Task: estimate the r2SCAN+rVV10 result for the reaction SiHCl3(g) → SiCl3* + H* (dissociative adsorption) at two neighbouring atoms of a step's edge (bare Si and bare Si) on otherwise H-passivated Si(001)-2×1 surface with non-rebonded SB steps (4.73 nm² cell).
Answer: ZPE correction to the adsorption energy of the unreacted adsorbed state 0.01 eV and ΔE_ZPE of the product state, referenced to the separated reactants 0.02 eV

Task: estimate the r2SCAN+rVV10 result for the reaction O-H* + Ni(acac)2 → O-Ni(acac)* + Hacac (first ligand exchange) on alpha-cristobalite SiO₂ (101) surface, single silanol coverage 4.9 /nm² (1.63 nm² cell).
Answer: ZPE correction to the adsorption energy of the unreacted adsorbed state 0.00 eV and ZPE correction to the reaction energy, separated reactants → separated products -0.02 eV

Q: What does r2SCAN+rVV10 give for the reaction Ga(CH3)3(g) → Ga(CH3)2* + CH3* (dissociative adsorption; Ga(CH3)2 goes to the Ge atom and CH3 to the Si atom) at neighbouring atoms of two dimers in one row (bare Si and bare Ge) on otherwise H-covered Si(001)-2×1 (2.36 nm² cell)?
A: The ZPE correction to the adsorption energy of the unreacted adsorbed state is -0.01 eV and the ΔE_ZPE of the product state, referenced to the separated reactants is 0.05 eV.

Task: estimate the r2SCAN+rVV10 result for the reaction GeCl2(g) → GeCl2* (addition to dangling bonds; the Ge atom bridges the two sites) at neighbouring atoms of two dimers in one row (bare Ge and bare Ge) on 2×1-reconstructed clean Ge(001) (2.56 nm² cell) (remark: one of the step's bonds has already formed).
Answer: ZPE correction to the adsorption energy of the unreacted adsorbed state 0.02 eV